DFT results

- w-AlN, migration of the Co interstitial, path: the lowest for long-range travel within one plane, charge +1: r2SCAN meta-GGA (remark: the supercell may bias an open shell's anisotropy; not checked against measurements) lowest principal value of the saddle's elastic dipole less the ground state's orientation average (positive if it expands the crystal) 2.3 eV, middle principal value of the saddle's elastic dipole less the ground state's orientation average (positive if it expands the crystal) 3.4 eV, highest principal value of the saddle's elastic dipole less the ground state's orientation average (positive if it expands the crystal) 18.8 eV
- monoclinic HfO2 (P21/c), Ca migration by the interstitial mechanism, path: the lowest for long-range travel within one plane, charge +2: r2SCAN meta-GGA (remark: a rival form or path lies close; not checked against measurements) lowest principal value of the saddle's elastic dipole less the ground state's orientation average (positive if it expands the crystal) 5.8 eV, middle principal value of the saddle's elastic dipole less the ground state's orientation average (positive if it expands the crystal) 11.2 eV, highest principal value of the saddle's elastic dipole less the ground state's orientation average (positive if it expands the crystal) 12.6 eV
- alpha-quartz SiO2 (P3221), H migration by the interstitial mechanism, path: the lowest for long-range travel along one line, charge +1: DFT (PBEsol) (remark: not checked against measurements) lowest principal value of the saddle's elastic dipole less the ground state's orientation average (positive if it expands the crystal) -6.8 eV, middle principal value of the saddle's elastic dipole less the ground state's orientation average (positive if it expands the crystal) 2.6 eV, highest principal value of the saddle's elastic dipole less the ground state's orientation average (positive if it expands the crystal) 5.8 eV
- 4H-SiC (P63mc), K migration by the interstitial mechanism, path: the lowest for long-range travel within one plane, charge +1: r2SCAN meta-GGA (remark: depends on the cell's size; not checked against measurements) lowest principal value of the saddle's elastic dipole less the ground state's orientation average (positive if it expands the crystal) -5.3 eV, middle principal value of the saddle's elastic dipole less the ground state's orientation average (positive if it expands the crystal) -3.9 eV, highest principal value of the saddle's elastic dipole less the ground state's orientation average (positive if it expands the crystal) 11.1 eV
- cubic C (Fd3̄m), migration of the H interstitial, path: the lowest for long-range travel, charge +1: DFT (PBEsol) (remark: the same calculation in r2SCAN missed its lab check) lowest principal value of the saddle's elastic dipole less the ground state's orientation average (positive if it expands the crystal) -3.9 eV, middle principal value of the saddle's elastic dipole less the ground state's orientation average (positive if it expands the crystal) -2.1 eV, highest principal value of the saddle's elastic dipole less the ground state's orientation average (positive if it expands the crystal) 0.1 eV
- rock salt MgO, migration of the In interstitial, path: the lowest for long-range travel, charge +1: DFT (PBEsol) (remark: a rival form or path lies close; not checked against measurements) lowest principal value of the saddle's elastic dipole less the ground state's orientation average (positive if it expands the crystal) -11.6 eV, middle principal value of the saddle's elastic dipole less the ground state's orientation average (positive if it expands the crystal) 6.6 eV, highest principal value of the saddle's elastic dipole less the ground state's orientation average (positive if it expands the crystal) 14.0 eV
- hexagonal close-packed Ru, Ni–vacancy pair moving on the Ru sublattice, path: the lowest for long-range travel: DFT (PBEsol) (remark: a rival form or path lies close; this method missed its lab check) lowest principal value of the saddle's elastic dipole less the ground state's orientation average (positive if it expands the crystal) -0.7 eV, middle principal value of the saddle's elastic dipole less the ground state's orientation average (positive if it expands the crystal) 0.1 eV, highest principal value of the saddle's elastic dipole less the ground state's orientation average (positive if it expands the crystal) 11.6 eV
- MnP-type NiSi (Pnma), Pt migration by the vacancy mechanism, path: the lowest for long-range travel along one line, on Ni's site, paired with a vacancy of Ni: r2SCAN meta-GGA (remark: a rival form or path lies close; not checked against measurements) lowest principal value of the saddle's elastic dipole less the ground state's orientation average (positive if it expands the crystal) 0.3 eV, middle principal value of the saddle's elastic dipole less the ground state's orientation average (positive if it expands the crystal) 3.5 eV, highest principal value of the saddle's elastic dipole less the ground state's orientation average (positive if it expands the crystal) 6.6 eV
- theta-Al₂O₃ (C2/m), Ga–vacancy pair moving on the Al sublattice, path: the lowest for long-range travel along one line, charge -3: HSE06 hybrid DFT (remark: a rival form or path lies close; not checked against measurements) lowest principal value of the saddle's elastic dipole less the ground state's orientation average (positive if it expands the crystal) -5.6 eV, middle principal value of the saddle's elastic dipole less the ground state's orientation average (positive if it expands the crystal) -4.5 eV, highest principal value of the saddle's elastic dipole less the ground state's orientation average (positive if it expands the crystal) 6.5 eV
- zinc blende SiGe, migration of the Zn interstitial, an ordered alloy, path: the lowest for long-range travel, charge +2: r2SCAN meta-GGA (remark: a rival form or path lies close; not checked against measurements) lowest principal value of the saddle's elastic dipole less the ground state's orientation average (positive if it expands the crystal) 0.9 eV, middle principal value of the saddle's elastic dipole less the ground state's orientation average (positive if it expands the crystal) 2.4 eV, highest principal value of the saddle's elastic dipole less the ground state's orientation average (positive if it expands the crystal) 2.4 eV
- c-Si, migration of the In interstitial, path: the lowest for long-range travel, charge +1: r2SCAN meta-GGA (remark: a rival form or path lies close; this method missed its lab check) lowest principal value of the saddle's elastic dipole less the ground state's orientation average (positive if it expands the crystal) -2.2 eV, middle principal value of the saddle's elastic dipole less the ground state's orientation average (positive if it expands the crystal) 3.0 eV, highest principal value of the saddle's elastic dipole less the ground state's orientation average (positive if it expands the crystal) 5.0 eV
- hcp Ti, In–vacancy pair moving on the Ti sublattice, path: the lowest for long-range travel within one plane: r2SCAN meta-GGA (remark: a rival form or path lies close; the same calculation in PBEsol missed its lab check) lowest principal value of the saddle's elastic dipole less the ground state's orientation average (positive if it expands the crystal) -6.4 eV, middle principal value of the saddle's elastic dipole less the ground state's orientation average (positive if it expands the crystal) -1.5 eV, highest principal value of the saddle's elastic dipole less the ground state's orientation average (positive if it expands the crystal) 5.0 eV
- Al (Fm-3m), W migration by the vacancy mechanism, path: the lowest for long-range travel, on Al's site, paired with a vacancy of Al: RPBE (remark: the same calculation in PBEsol missed its lab check) lowest principal value of the saddle's elastic dipole less the ground state's orientation average (positive if it expands the crystal) -3.5 eV, middle principal value of the saddle's elastic dipole less the ground state's orientation average (positive if it expands the crystal) 1.7 eV, highest principal value of the saddle's elastic dipole less the ground state's orientation average (positive if it expands the crystal) 7.4 eV
- monoclinic ZrO2 (P21/c), Cl migration by the vacancy mechanism, path: the lowest for long-range travel within one plane, on O's site, paired with a vacancy of O, charge +3: DFT (PBEsol) (remark: a rival form or path lies close; not checked against measurements) lowest principal value of the saddle's elastic dipole less the ground state's orientation average (positive if it expands the crystal) -15.2 eV, middle principal value of the saddle's elastic dipole less the ground state's orientation average (positive if it expands the crystal) -5.2 eV, highest principal value of the saddle's elastic dipole less the ground state's orientation average (positive if it expands the crystal) 9.3 eV
- monoclinic Ga₂O₃, migration of the Pd interstitial, path: the lowest for long-range travel along one line, charge 0: DFT (PBEsol) (remark: not checked against measurements) lowest principal value of the saddle's elastic dipole less the ground state's orientation average (positive if it expands the crystal) -2.2 eV, middle principal value of the saddle's elastic dipole less the ground state's orientation average (positive if it expands the crystal) -2.0 eV, highest principal value of the saddle's elastic dipole less the ground state's orientation average (positive if it expands the crystal) 0.3 eV
- wurtzite BeO (P63mc), H migration by the interstitial mechanism, path: the lowest for long-range travel within one plane, charge +1: DFT (PBEsol) (remark: a rival form or path lies close; not checked against measurements) lowest principal value of the saddle's elastic dipole less the ground state's orientation average (positive if it expands the crystal) -5.1 eV, middle principal value of the saddle's elastic dipole less the ground state's orientation average (positive if it expands the crystal) -2.6 eV, highest principal value of the saddle's elastic dipole less the ground state's orientation average (positive if it expands the crystal) 1.2 eV
- Au (Fm-3m), Cu migration by the vacancy mechanism, path: the lowest for long-range travel, on Au's site, paired with a vacancy of Au: RPBE (remark: a rival form or path lies close; the same calculation in PBEsol missed its lab check) lowest principal value of the saddle's elastic dipole less the ground state's orientation average (positive if it expands the crystal) 1.1 eV, middle principal value of the saddle's elastic dipole less the ground state's orientation average (positive if it expands the crystal) 1.9 eV, highest principal value of the saddle's elastic dipole less the ground state's orientation average (positive if it expands the crystal) 4.5 eV
- fcc Cu, Mg–vacancy pair moving on the Cu sublattice, path: the lowest for long-range travel: DFT (PBEsol) (remark: this method missed its lab check) lowest principal value of the saddle's elastic dipole less the ground state's orientation average (positive if it expands the crystal) -1.6 eV, middle principal value of the saddle's elastic dipole less the ground state's orientation average (positive if it expands the crystal) 0.3 eV, highest principal value of the saddle's elastic dipole less the ground state's orientation average (positive if it expands the crystal) 6.0 eV
- Rh (Fm-3m), V migration by the vacancy mechanism, path: the lowest for long-range travel, on Rh's site, paired with a vacancy of Rh: DFT (PBEsol) (remark: a rival form or path lies close; this method missed its lab check) lowest principal value of the saddle's elastic dipole less the ground state's orientation average (positive if it expands the crystal) 1.1 eV, middle principal value of the saddle's elastic dipole less the ground state's orientation average (positive if it expands the crystal) 1.1 eV, highest principal value of the saddle's elastic dipole less the ground state's orientation average (positive if it expands the crystal) 12.0 eV
- Nb (Im-3m), Pt migration by the vacancy mechanism, path: the lowest for long-range travel, on Nb's site, paired with a vacancy of Nb: RPBE (remark: an unconfirmed saddle; the same calculation in PBEsol missed its lab check) lowest principal value of the saddle's elastic dipole less the ground state's orientation average (positive if it expands the crystal) -2.2 eV, middle principal value of the saddle's elastic dipole less the ground state's orientation average (positive if it expands the crystal) 3.2 eV, highest principal value of the saddle's elastic dipole less the ground state's orientation average (positive if it expands the crystal) 3.2 eV
- osbornite (TiN), Re–vacancy pair moving on the Ti sublattice, path: the lowest for long-range travel: r2SCAN meta-GGA (remark: a rival form or path lies close; not checked against measurements) lowest principal value of the saddle's elastic dipole less the ground state's orientation average (positive if it expands the crystal) 2.1 eV, middle principal value of the saddle's elastic dipole less the ground state's orientation average (positive if it expands the crystal) 9.3 eV, highest principal value of the saddle's elastic dipole less the ground state's orientation average (positive if it expands the crystal) 29.9 eV
- sphalerite ZnSe, migration of the H interstitial, path: the lowest for long-range travel, charge +1: HSE06 hybrid DFT (remark: not checked against measurements) lowest principal value of the saddle's elastic dipole less the ground state's orientation average (positive if it expands the crystal) -6.0 eV, middle principal value of the saddle's elastic dipole less the ground state's orientation average (positive if it expands the crystal) -1.0 eV, highest principal value of the saddle's elastic dipole less the ground state's orientation average (positive if it expands the crystal) -0.8 eV
- β-Si₃N₄, migration of the B interstitial, path: the lowest for long-range travel along one line, charge +1: r2SCAN meta-GGA (remark: not checked against measurements) lowest principal value of the saddle's elastic dipole less the ground state's orientation average (positive if it expands the crystal) 2.3 eV, middle principal value of the saddle's elastic dipole less the ground state's orientation average (positive if it expands the crystal) 4.8 eV, highest principal value of the saddle's elastic dipole less the ground state's orientation average (positive if it expands the crystal) 23.5 eV
- diamond-cubic Ge, Se–vacancy pair moving on the Ge sublattice, path: the lowest for long-range travel, charge -2: r2SCAN meta-GGA (remark: this method missed its lab check) lowest principal value of the saddle's elastic dipole less the ground state's orientation average (positive if it expands the crystal) -5.2 eV, middle principal value of the saddle's elastic dipole less the ground state's orientation average (positive if it expands the crystal) -0.4 eV, highest principal value of the saddle's elastic dipole less the ground state's orientation average (positive if it expands the crystal) 1.8 eV
- anatase TiO₂ (I4₁/amd), migration of the Cu interstitial, path: the lowest for long-range travel, charge +2: r2SCAN meta-GGA (remark: the supercell may bias an open shell's anisotropy; not checked against measurements) lowest principal value of the saddle's elastic dipole less the ground state's orientation average (positive if it expands the crystal) -5.6 eV, middle principal value of the saddle's elastic dipole less the ground state's orientation average (positive if it expands the crystal) 1.4 eV, highest principal value of the saddle's elastic dipole less the ground state's orientation average (positive if it expands the crystal) 6.9 eV
- monoclinic HfZrO₄ (Pc), migration of the Zn interstitial, an ordered alloy, path: the lowest for long-range travel along one line, charge 0: DFT (PBEsol) (remark: a rival form or path lies close; not checked against measurements) lowest principal value of the saddle's elastic dipole less the ground state's orientation average (positive if it expands the crystal) -1.9 eV, middle principal value of the saddle's elastic dipole less the ground state's orientation average (positive if it expands the crystal) 4.3 eV, highest principal value of the saddle's elastic dipole less the ground state's orientation average (positive if it expands the crystal) 12.3 eV
- zinc blende GaAs, migration of the Li interstitial, path: the lowest for long-range travel, charge +1: DFT (PBEsol) (remark: a rival form or path lies close; the same calculation in r2SCAN missed its lab check) lowest principal value of the saddle's elastic dipole less the ground state's orientation average (positive if it expands the crystal) -0.6 eV, middle principal value of the saddle's elastic dipole less the ground state's orientation average (positive if it expands the crystal) 1.8 eV, highest principal value of the saddle's elastic dipole less the ground state's orientation average (positive if it expands the crystal) 1.8 eV
- zinc-blende AlAs (F-43m), N migration by the interstitial mechanism, path: the lowest for long-range travel, charge -1: HSE06 hybrid DFT (remark: not checked against measurements) lowest principal value of the saddle's elastic dipole less the ground state's orientation average (positive if it expands the crystal) -6.8 eV, middle principal value of the saddle's elastic dipole less the ground state's orientation average (positive if it expands the crystal) -1.8 eV, highest principal value of the saddle's elastic dipole less the ground state's orientation average (positive if it expands the crystal) 3.7 eV
- cubic Ag (Fm3̄m), Ti–vacancy pair moving on the Ag sublattice, path: the lowest for long-range travel: r2SCAN meta-GGA (remark: a rival form or path lies close; a doubtful electronic state; the same calculation in PBEsol missed its lab check) lowest principal value of the saddle's elastic dipole less the ground state's orientation average (positive if it expands the crystal) -1.4 eV, middle principal value of the saddle's elastic dipole less the ground state's orientation average (positive if it expands the crystal) 1.4 eV, highest principal value of the saddle's elastic dipole less the ground state's orientation average (positive if it expands the crystal) 4.8 eV
- zinc blende GaSb, migration of the O interstitial, path: the lowest for long-range travel, charge 0: HSE06 hybrid DFT (remark: not checked against measurements) lowest principal value of the saddle's elastic dipole less the ground state's orientation average (positive if it expands the crystal) -2.2 eV, middle principal value of the saddle's elastic dipole less the ground state's orientation average (positive if it expands the crystal) 0.4 eV, highest principal value of the saddle's elastic dipole less the ground state's orientation average (positive if it expands the crystal) 1.7 eV
- zircon-type HfSiO₄, migration of the N interstitial, path: the lowest for long-range travel along one line, charge -3: DFT (PBEsol) (remark: a rival form or path lies close; not checked against measurements) lowest principal value of the saddle's elastic dipole less the ground state's orientation average (positive if it expands the crystal) -11.3 eV, middle principal value of the saddle's elastic dipole less the ground state's orientation average (positive if it expands the crystal) -8.2 eV, highest principal value of the saddle's elastic dipole less the ground state's orientation average (positive if it expands the crystal) 0.2 eV
- cubic Ta (Im3̄m), Ni–vacancy pair moving on the Ta sublattice, path: the lowest for long-range travel: RPBE (remark: the same calculation in PBEsol missed its lab check) lowest principal value of the saddle's elastic dipole less the ground state's orientation average (positive if it expands the crystal) 2.1 eV, middle principal value of the saddle's elastic dipole less the ground state's orientation average (positive if it expands the crystal) 2.1 eV, highest principal value of the saddle's elastic dipole less the ground state's orientation average (positive if it expands the crystal) 4.8 eV